{"formula": "bare Ni(111) substrate", "case": "ordered monolayer of the phosphonic acid C6H7O3P (R-PO(OH)2 → RPO3* + H2, R = phenyl), 4.81 × 10¹⁴ molecules/cm², 2 per cell", "xc": "optB88-vdW on rev-vdW-DF2 geometries", "remark": "not checked against measurements; uncertain by about 0.2 μB", "change in slab spin moment due to the molecular overlayer (ferromagnetic state) [μB per molecule]": 0.8}
{"formula": "bare Co(0001) substrate", "case": "ordered monolayer of the alcohol C18H38O (R-OH → RO* + ½ H2, R = octadecyl), 5.44 × 10¹⁴ molecules/cm², 2 per cell", "xc": "r2SCAN+rVV10 on rev-vdW-DF2 geometries", "remark": "not checked against measurements; uncertain by about 0.2 μB", "change in slab spin moment due to the molecular overlayer (ferromagnetic state) [μB per molecule]": 0.3}